Calculations on YRhSe in F-43m, no. 216 with SevenNet-0 (machine-learned potential) yield an arithmetic mean of the Voigt and Reuss shear moduli of 13.07 GPa, a Young's modulus (Voigt–Reuss–Hill average) of 37.60 GPa, a C11 of 121.3 GPa, a C12 of 90.84 GPa, a C44 of 11.81 GPa and an isotropic Poisson ratio (VRH) of 0.438.
Calculations on Mn4STe3 in R3m, no. 160 with PET-OMat-S (machine-learned potential) (remark: not the ground state) yield an arithmetic mean of the Voigt and Reuss shear moduli of 9.50 GPa, a Young's modulus (Voigt–Reuss–Hill average) of 25.57 GPa, a C11 of 40.74 GPa, a C12 of 17.91 GPa, a C13 of 19.95 GPa and a C33 of 54.37 GPa.
Calculations on HfPt6Si4 in P-6m2, no. 187 with PET-OMat-S (machine-learned potential) yield an arithmetic mean of the Voigt and Reuss shear moduli of 43.81 GPa, a Young's modulus (Voigt–Reuss–Hill average) of 122.0 GPa, a C11 of 244.8 GPa, a C12 of 166.4 GPa, a C13 of 149.8 GPa and a C33 of 270.7 GPa.
With PET-OMAD-S (machine-learned potential), we obtain for MgZnCdSe2Te in P1, no. 1 an arithmetic mean of the Voigt and Reuss shear moduli of 16.40 GPa, a Young's modulus (Voigt–Reuss–Hill average) of 44.13 GPa, an ω_max(Γ) of the simulation cell of 278.6 cm-1, an energy of mixing ΔE_mix (reference states: MgZn2Se2Te and MgCd2Se2Te, both in space group Cm) of 1.429 meV atom⁻¹, an isotropic Poisson ratio (VRH) of 0.345 and an isotropic aggregate VP of 3.752 km/s.
Calculations on Na2BaS2 in I4/mmm, no. 139 with PET-OMat-S (machine-learned potential) yield an arithmetic mean of the Voigt and Reuss shear moduli of 10.67 GPa, a Young's modulus (Voigt–Reuss–Hill average) of 29.08 GPa, a C11 of 76.44 GPa, a C12 of 9.42 GPa, a C13 of 18.12 GPa and a C33 of 75.21 GPa.
With MACE-MPA-0 (machine-learned potential), we obtain for Fe3GaZn2 in P6/mmm, no. 191 (remark: not the ground state) an arithmetic mean of the Voigt and Reuss shear moduli of 50.19 GPa, a Young's modulus (Voigt–Reuss–Hill average) of 131.2 GPa, a C11 of 194.8 GPa, a C12 of 102.4 GPa, a C13 of 55.53 GPa and a C33 of 204.2 GPa.
With PET-OMat-S (machine-learned potential), we obtain for Mo2PtNi in P4/mmm, no. 123 an arithmetic mean of the Voigt and Reuss shear moduli of 110.2 GPa, a Young's modulus (Voigt–Reuss–Hill average) of 287.5 GPa, a C11 of 318.8 GPa, a C12 of 223.9 GPa, a C13 of 190.3 GPa and a C33 of 358.3 GPa.
Calculations on Rb5K3S4 in Pm with PET-MAD-S 1.6 (machine-learned potential) yield an arithmetic mean of the Voigt and Reuss shear moduli of 6.98 GPa, a Young's modulus (Voigt–Reuss–Hill average) of 18.56 GPa, an isotropic Poisson ratio (VRH) of 0.329, an isotropic aggregate VP of 3.134 km/s, a polycrystalline shear wave velocity of 1.582 km/s and an elastic-constant Debye temperature TD of 164.0 K.
Calculations on PtAg5 in P-62m, no. 189 with EAM (force field) yield an arithmetic mean of the Voigt and Reuss shear moduli of 38.57 GPa, a Young's modulus (Voigt–Reuss–Hill average) of 104.6 GPa, a C11 of 182.4 GPa, a C12 of 104.2 GPa, a C13 of 77.13 GPa and a C33 of 210.0 GPa.
With PET-OMat-S (machine-learned potential), we obtain for NaAgCdSiTe4 in I-4, no. 82 an arithmetic mean of the Voigt and Reuss shear moduli of 7.76 GPa, a Young's modulus (Voigt–Reuss–Hill average) of 21.40 GPa, a C11 of 42.50 GPa, a C12 of 26.55 GPa, a C13 of 25.91 GPa and a C33 of 30.05 GPa.
Calculations on Mg2Sc6BO in Fm-3m, no. 225 with PBEsol yield an arithmetic mean of the Voigt and Reuss shear moduli of 35.18 GPa, a Young's modulus (Voigt–Reuss–Hill average) of 91.98 GPa, a C11 of 102.6 GPa, a C12 of 68.15 GPa, a C44 of 56.56 GPa and an isotropic Poisson ratio (VRH) of 0.307.
Calculations on Sr2Ag8ZnHg in P-6m2, no. 187 with PET-OMat-S (machine-learned potential) yield an arithmetic mean of the Voigt and Reuss shear moduli of 18.76 GPa, a Young's modulus (Voigt–Reuss–Hill average) of 50.65 GPa, a C11 of 75.74 GPa, a C12 of 38.90 GPa, a C13 of 46.71 GPa and a C33 of 98.76 GPa.
Calculations on Ga3InAs2Sb2 in Pmm2 with LDA yield an arithmetic mean of the Voigt and Reuss shear moduli of 31.31 GPa, a Young's modulus (Voigt–Reuss–Hill average) of 79.86 GPa, an isotropic Poisson ratio (VRH) of 0.276, a calculated Vickers hardness (empirical relation) of 4.727 GPa, an isotropic aggregate VP of 4.229 km/s and a polycrystalline shear wave velocity of 2.354 km/s.
With r²SCAN, we obtain for zinc blende MgSe an arithmetic mean of the Voigt and Reuss shear moduli of 18.04 GPa, a Young's modulus (Voigt–Reuss–Hill average) of 48.35 GPa, a C11 of 63.97 GPa, a C12 of 43.71 GPa and a C44 of 26.54 GPa.
Calculations on Cd2MgS2Te in P3m1, no. 156 with PET-OMAD-S (machine-learned potential) yield an arithmetic mean of the Voigt and Reuss shear moduli of 14.81 GPa, a Young's modulus (Voigt–Reuss–Hill average) of 40.37 GPa, a C11 of 73.69 GPa, a C12 of 39.90 GPa, a C13 of 34.13 GPa and a C33 of 79.24 GPa.
With PET-OMAD-S (machine-learned potential), we obtain for NbW3 in Immm, no. 71 an arithmetic mean of the Voigt and Reuss shear moduli of 97.81 GPa, a Young's modulus (Voigt–Reuss–Hill average) of 260.4 GPa, a ΔE (vs. Fm-3m phase) of 9.16 meV atom⁻¹, an isotropic Poisson ratio (VRH) of 0.331, an isotropic aggregate VP of 4.834 km/s and a polycrystalline shear wave velocity of 2.427 km/s.
With EAM (force field), we obtain for MoPt8 in I4/mmm, no. 139 an arithmetic mean of the Voigt and Reuss shear moduli of 55.92 GPa, a Young's modulus (Voigt–Reuss–Hill average) of 156.6 GPa, a C11 of 350.5 GPa, a C12 of 198.6 GPa, a C13 of 234.5 GPa and a C33 of 308.7 GPa.
Calculations on NaRhCl6 in R-3 with SevenNet-0 (machine-learned potential) (remark: doubtful: it relaxed to a cell whose proportions differ from the given one's by over 8%) yield an arithmetic mean of the Voigt and Reuss shear moduli of 4.61 GPa, a Young's modulus (Voigt–Reuss–Hill average) of 12.41 GPa, a C11 of 19.51 GPa, a C12 of 9.49 GPa, a C13 of 10.41 GPa and a C33 of 22.28 GPa.
With PET-MAD-S 1.6 (machine-learned potential), we obtain for AlPS2Se2 in P1, no. 1 an arithmetic mean of the Voigt and Reuss shear moduli of 16.03 GPa, a Young's modulus (Voigt–Reuss–Hill average) of 39.39 GPa, an isotropic Poisson ratio (VRH) of 0.229, an isotropic aggregate VP of 3.829 km/s, a polycrystalline shear wave velocity of 2.270 km/s and an elastic-constant Debye temperature TD of 256.2 K.
With PET-OMAD-S+D3(BJ) (machine-learned potential), we obtain for In2SSe2 in Cc, no. 9 an arithmetic mean of the Voigt and Reuss shear moduli of 15.76 GPa, a Young's modulus (Voigt–Reuss–Hill average) of 40.55 GPa, an isotropic Poisson ratio (VRH) of 0.286, an isotropic aggregate VP of 3.142 km/s, a polycrystalline shear wave velocity of 1.720 km/s and an elastic-constant Debye temperature TD of 192.3 K.
Calculations on Al3BN2P2 in P-4m2 with LDA yield an arithmetic mean of the Voigt and Reuss shear moduli of 100.3 GPa, a Young's modulus (Voigt–Reuss–Hill average) of 247.2 GPa, a C11 of 312.1 GPa, a C12 of 41.82 GPa and a C13 of 113.8 GPa.
With PBEsol, we obtain for NaBiSSe in R3m, no. 160 an arithmetic mean of the Voigt and Reuss shear moduli of 23.96 GPa, a Young's modulus (Voigt–Reuss–Hill average) of 60.05 GPa, a C11 of 84.47 GPa, a C12 of 25.41 GPa and a C13 of 24.58 GPa.
With PBEsol, we obtain for Al2InBNP3 in Cm an arithmetic mean of the Voigt and Reuss shear moduli of 54.69 GPa, a Young's modulus (Voigt–Reuss–Hill average) of 139.0 GPa, an ω_max(Γ) of the simulation cell of 854.3 cm-1, an energy of mixing ΔE_mix (reference states: Al3BNP3 and In3BNP3, both in space group Cm) of -58.79 meV atom⁻¹, an isotropic Poisson ratio (VRH) of 0.271 and an isotropic aggregate VP of 6.968 km/s.
Calculations on CsIrS2 in R3m, no. 160 with PET-OMat-S (machine-learned potential) yield an arithmetic mean of the Voigt and Reuss shear moduli of 37.14 GPa, a Young's modulus (Voigt–Reuss–Hill average) of 94.26 GPa, a C11 of 141.7 GPa, a C12 of 44.40 GPa, a C13 of 36.12 GPa and a C33 of 103.9 GPa.
Calculations on K2H6GeO6 in R-3 with MACE-MPA-0 (machine-learned potential) yield an arithmetic mean of the Voigt and Reuss shear moduli of 10.20 GPa, a Young's modulus (Voigt–Reuss–Hill average) of 27.87 GPa, a C11 of 50.45 GPa, a C12 of 18.80 GPa, a C13 of 33.36 GPa and a C33 of 41.71 GPa.
With SevenNet-l3i5 (machine-learned potential), we obtain for CsAg2Cl3 in Immm an arithmetic mean of the Voigt and Reuss shear moduli of 6.63 GPa, a Young's modulus (Voigt–Reuss–Hill average) of 18.19 GPa, an isotropic Poisson ratio (VRH) of 0.371, an isotropic aggregate VP of 2.751 km/s, a polycrystalline shear wave velocity of 1.245 km/s and an elastic-constant Debye temperature TD of 135.4 K.
Calculations on Ir4NbV3 in I4/mmm, no. 139 with SevenNet-0 (machine-learned potential) yield an arithmetic mean of the Voigt and Reuss shear moduli of 44.37 GPa, a Young's modulus (Voigt–Reuss–Hill average) of 126.2 GPa, a C11 of 316.8 GPa, a C12 of 226.0 GPa, a C13 of 259.9 GPa and a C33 of 326.9 GPa.
Calculations on Sr2AlFeO6 in Fm-3m, no. 225 with PET-OMat-S (machine-learned potential) (remark: not the ground state) yield an arithmetic mean of the Voigt and Reuss shear moduli of 64.62 GPa, a Young's modulus (Voigt–Reuss–Hill average) of 158.8 GPa, an ω_max(Γ) of the simulation cell of 556.6 cm-1, an isotropic Poisson ratio (VRH) of 0.229, an isotropic aggregate VP of 6.017 km/s and a polycrystalline shear wave velocity of 3.569 km/s.
With PET-OMAD-S (machine-learned potential), we obtain for VTiWSi6 in P2, no. 3 an arithmetic mean of the Voigt and Reuss shear moduli of 128.4 GPa, a Young's modulus (Voigt–Reuss–Hill average) of 309.4 GPa, an isotropic Poisson ratio (VRH) of 0.205, an isotropic aggregate VP of 7.393 km/s, a polycrystalline shear wave velocity of 4.505 km/s and an elastic-constant Debye temperature TD of 627.6 K.
With PET-OMAD-S (machine-learned potential), we obtain for In5P2As2Sb in Imm2, no. 44 an arithmetic mean of the Voigt and Reuss shear moduli of 24.44 GPa, a Young's modulus (Voigt–Reuss–Hill average) of 63.71 GPa, an isotropic Poisson ratio (VRH) of 0.303, a calculated Vickers hardness (empirical relation) of 3.691 GPa, an isotropic aggregate VP of 4.022 km/s and a polycrystalline shear wave velocity of 2.138 km/s.
With rev-vdW-DF2, we obtain for CsKPdSi2 in P-6m2, no. 187 an arithmetic mean of the Voigt and Reuss shear moduli of 7.82 GPa, a Young's modulus (Voigt–Reuss–Hill average) of 20.72 GPa and an isotropic Poisson ratio (VRH) of 0.325.
With SOGGA11, we obtain for Li2RhO2F in P-3m1 an arithmetic mean of the Voigt and Reuss shear moduli of 50.54 GPa, a Young's modulus (Voigt–Reuss–Hill average) of 132.3 GPa, a C11 of 215.7 GPa, a C12 of 103.9 GPa and a C13 of 62.95 GPa.